{"compound": "intermetallic Zn3GaAl3", "space_group": "#148", "system": "spin-orbit: if heavy", "method": "r2SCAN with the coupling to phonons", "r2SCAN electronic specific heat coefficient γ, including any spin-orbit correction [mJ/(mol K²)]": 8.50}
{"compound": "intermetallic BaIr2Be2", "space_group": "#139", "method": "GGA-PBEsol", "modulus of rigidity (G) [GPa]": 38, "Young's modulus E [GPa]": 97}
{"compound": "TlCo4NbO7", "space_group": "P63mc", "method": "r2SCAN+U", "magnetic moment per atom [μB/atom]": 0.00}
{"compound": "beryllium vanadium sulfide (Be4VS5)", "space_group": "#156", "system": "temperature: 300, grain: 20", "method": "Boltzmann equation in r2SCAN+rVV10", "remark": "without scattering by spins", "directionally averaged lattice thermal conductivity κ_L at 300 K from the r2SCAN phonon BTE [W/(m K)]": 18.69, "lowest directional κ_L at 300 K (r2SCAN, phonon BTE) [W/(m K)]": 6.22, "lattice thermal conductivity anisotropy ratio κ_max/κ_min at 300 K (BTE, r2SCAN)": 4.01, "mean phonon thermal conductivity κ_ph at 300 K and 20 nm grain size calculated using r2SCAN with van der Waals corrections [W/(m K)]": 7.3}
{"compound": "(001) intermetallic PdCu3Be4 surface", "space_group": "#139", "method": "r²SCAN", "surface energy [J/m2]": 1.97}
{"compound": "CuGe2O5", "space_group": "#62", "method": "HSE06", "ΔH_f [eV per atom]": -1.47}
{"compound": "silver beryllium sulfide (Ag2Be17S18)", "space_group": "#113", "method": "r²SCAN", "crystallographic density D_x [g cm⁻³]": 2.89, "decomposition energy ΔE_d (compound minus competing phases) [meV/atom]": 31, "cohesive energy [eV per atom]": 4.44}
{"compound": "anduoite (RuAs2)", "method": "strained cells' levels (r2SCAN, without spin-orbit coupling)", "electron deformation potential [eV]": 1.5}